First-principles data

We ran r2SCAN on SrMgF4 (Cmcm) (remark: has imaginary modes) and found that its ε_∞ is 2.09, its index of refraction is 1.44, its linear birefringence is 0.026, its reflectance R (hν < E_g) is 0.033, its electronic polarizability is 5.14 Å³ per formula unit and its maximum polar LO phonon wavenumber is 653 1/cm.
We ran HSE06 on BiInSe3 (#36) and found that its ε_∞ is 9.95, its index of refraction is 3.15, its linear birefringence is 0.557, its reflectance R (hν < E_g) is 0.269 and its electronic polarizability is 25.1 Å³ per formula unit.
We ran r2SCAN on TbWB4 (Pbam) and found that its ε_∞ is 30.1, its ε_0 − ε_∞ is 5.72, its index of refraction is 5.49, its linear birefringence is 0.586, its reflectance R (hν < E_g) is 0.478 and its electronic polarizability is 13.8 Å³ per formula unit.
We ran HSE06 on K2Se2O7 (#15) and found that its ε_∞ is 2.43, its index of refraction is 1.56, its linear birefringence is 0.062, its reflectance R (hν < E_g) is 0.048 and its electronic polarizability is 14.0 Å³ per formula unit.
We ran HSE06 on CuZnF5 (#14) and found that its ε_∞ is 3.21, its index of refraction is 1.79, its linear birefringence is 0.060, its reflectance R (hν < E_g) is 0.080 and its electronic polarizability is 8.16 Å³ per formula unit.
When Ba3HfS5 (#140) is calculated with HSE06, the ε_∞ is 4.93, the index of refraction is 2.22, the linear birefringence is 0.033, the reflectance R (hν < E_g) is 0.144 and the electronic polarizability is 34.6 Å³ per formula unit.
When MoO(PO4) (Cc) is calculated with HSE06, the ε_∞ is 3.61, the index of refraction is 1.90, the linear birefringence is 0.099, the reflectance R (hν < E_g) is 0.096 and the electronic polarizability is 9.63 Å³ per formula unit.
We ran HSE06 on BaAu2(SO4)4 (#12) and found that its ε_∞ is 2.75, its index of refraction is 1.66, its linear birefringence is 0.368, its reflectance R (hν < E_g) is 0.061 and its electronic polarizability is 33.4 Å³ per formula unit.
We ran r2SCAN on Li9NS3 (#221) and found that its ε_∞ is 4.10, its ε_0 − ε_∞ is 7.16, its index of refraction is 2.03, its linear birefringence is 0.000, its reflectance R (hν < E_g) is 0.115 and its electronic polarizability is 20.0 Å³ per formula unit.
We ran r2SCAN and r2SCAN+rVV10 on Ba3NbAs3O (#62) and found that its ε_∞ is 7.01, its ε_0 − ε_∞ is 6.72, its index of refraction is 2.65, its linear birefringence is 0.365, its reflectance R (hν < E_g) is 0.204 and its electronic polarizability is 40.3 Å³ per formula unit.
We ran r2SCAN and r2SCAN+rVV10 on HgCdS2 (#160) and found that its ε_∞ is 7.61, its ε_0 − ε_∞ is 7.01, its index of refraction is 2.76, its linear birefringence is 0.076, its reflectance R (hν < E_g) is 0.219 and its electronic polarizability is 16.6 Å³ per formula unit.
When WTeSe (P-6m2) is calculated with r2SCAN and r2SCAN+rVV10, the ε_∞ is 13.5, the ε_0 − ε_∞ is 0.45, the index of refraction is 3.68, the linear birefringence is 1.367, the reflectance R (hν < E_g) is 0.328 and the electronic polarizability is 13.3 Å³ per formula unit.